binary-encounter-Bethe (BEB) theory on G0W0 levels//ωB97X-D3(BJ) run on gaseous SnF2(OH), name: difluoro(hydroxo)tin (remark: not checked against measurements) finished: total electron-impact ionization cross section at 100 eV = 7.71 Å², total electron-impact ionization cross section at 200 eV = 6.69 Å², total electron-impact ionization cross section at 500 eV = 4.23 Å², total electron-impact ionization cross section at 1000 eV = 2.64 Å²
binary-encounter-Bethe (BEB) theory on G0W0 levels//ωB97X-D3(BJ) run on gaseous SiOCl, name: chlorooxosilicon (remark: not checked against measurements) finished: total electron-impact ionization cross section at 100 eV = 7.59 Å², total electron-impact ionization cross section at 200 eV = 6.01 Å², total electron-impact ionization cross section at 500 eV = 3.52 Å², total electron-impact ionization cross section at 1000 eV = 2.13 Å²
binary-encounter-Bethe (BEB) theory on G0W0 levels//ωB97X-D3(BJ) run on gaseous CCl2, name: dichloromethylene (remark: not checked against measurements) finished: total electron-impact ionization cross section at 100 eV = 8.22 Å², total electron-impact ionization cross section at 200 eV = 6.38 Å², total electron-impact ionization cross section at 500 eV = 3.67 Å², total electron-impact ionization cross section at 1000 eV = 2.21 Å²
binary-encounter-Bethe (BEB) theory on G0W0 levels//ωB97X-D3(BJ) run on gaseous Si(OH)(OtBu)3, name: tris(tert-butoxy)(hydroxy)silane (remark: not checked against measurements) finished: total electron-impact ionization cross section at 100 eV = 43.9 Å², total electron-impact ionization cross section at 200 eV = 35.3 Å², total electron-impact ionization cross section at 500 eV = 20.9 Å², total electron-impact ionization cross section at 1000 eV = 12.7 Å²
binary-encounter-Bethe (BEB) theory on G0W0 levels//ωB97X-D3(BJ) run on gaseous WO2Br2, name: dibromodioxotungsten (remark: not checked against measurements) finished: total electron-impact ionization cross section at 100 eV = 14.5 Å², total electron-impact ionization cross section at 200 eV = 11.6 Å², total electron-impact ionization cross section at 500 eV = 6.90 Å², total electron-impact ionization cross section at 1000 eV = 4.20 Å²
binary-encounter-Bethe (BEB) theory on G0W0 levels//ωB97X-D3(BJ) run on gaseous RuMeF3, name: trifluoro(methyl)ruthenium (remark: not checked against measurements; a ground state's spin is unsure) finished: total electron-impact ionization cross section at 100 eV = 11.8 Å², total electron-impact ionization cross section at 200 eV = 10.4 Å², total electron-impact ionization cross section at 500 eV = 6.62 Å², total electron-impact ionization cross section at 1000 eV = 4.16 Å²
binary-encounter-Bethe (BEB) theory on Hartree-Fock orbitals with an ωB97M-V threshold run on gaseous NbCl5(thf), name: pentachloro(tetrahydrofuran)niobium (remark: not checked against measurements) finished: total electron-impact ionization cross section at 100 eV = 28.5 Å², total electron-impact ionization cross section at 200 eV = 22.7 Å², total electron-impact ionization cross section at 500 eV = 13.3 Å², total electron-impact ionization cross section at 1000 eV = 8.07 Å²
binary-encounter-Bethe (BEB) theory on G0W0 levels//ωB97X-D3(BJ) run on gaseous iPrOH, name: isopropanol (remark: not checked against measurements) finished: total electron-impact ionization cross section at 100 eV = 10.5 Å², total electron-impact ionization cross section at 200 eV = 8.46 Å², total electron-impact ionization cross section at 500 eV = 5.03 Å², total electron-impact ionization cross section at 1000 eV = 3.06 Å²
binary-encounter-Bethe (BEB) theory on G0W0 levels//ωB97X-D3(BJ) run on gaseous HONO, name: nitrous acid (remark: not checked against measurements) finished: total electron-impact ionization cross section at 100 eV = 4.91 Å², total electron-impact ionization cross section at 200 eV = 4.32 Å², total electron-impact ionization cross section at 500 eV = 2.75 Å², total electron-impact ionization cross section at 1000 eV = 1.73 Å²
binary-encounter-Bethe (BEB) theory on G0W0 levels//ωB97X-D3(BJ) run on gaseous C2H3F, name: fluoroethylene (remark: not checked against measurements) finished: total electron-impact ionization cross section at 100 eV = 5.86 Å², total electron-impact ionization cross section at 200 eV = 4.95 Å², total electron-impact ionization cross section at 500 eV = 3.05 Å², total electron-impact ionization cross section at 1000 eV = 1.89 Å²
binary-encounter-Bethe (BEB) theory on G0W0 levels//ωB97X-D3(BJ) run on gaseous SiF3(hfac), name: trifluoro(hexafluoroacetylacetonato)silane (remark: not checked against measurements) finished: total electron-impact ionization cross section at 100 eV = 22.6 Å², total electron-impact ionization cross section at 200 eV = 20.6 Å², total electron-impact ionization cross section at 500 eV = 13.5 Å², total electron-impact ionization cross section at 1000 eV = 8.61 Å²
binary-encounter-Bethe (BEB) theory on G0W0 levels//ωB97X-D3(BJ) run on gaseous n-C4H10, name: butane (remark: not checked against measurements) finished: total electron-impact ionization cross section at 100 eV = 11.7 Å², total electron-impact ionization cross section at 200 eV = 9.21 Å², total electron-impact ionization cross section at 500 eV = 5.34 Å², total electron-impact ionization cross section at 1000 eV = 3.22 Å²